Simulation summary

La2BiH3 (space group C2/m) | r²SCAN shifted to the HSE06 gap | long-wavelength refractive index 3.56 | ε_∞ 12.7 | n at 589 nm 3.97 | birefringence Δn at long wavelengths 0.132 | refractive-index anisotropy at 589 nm 1.575 | threshold energy for direct absorption of 1 per micrometer 1.12 eV
RbPb2CeBr8 (space group P2/m) | r²SCAN+U | m(Ce) 1.01 μB